PET-MAD-S 1.6 (machine-learned potential) gives trigonal C<sub>4</sub>SiTa<sub>2</sub>Ti in P3m1, no. 156 an incompressibility of 197 GPa.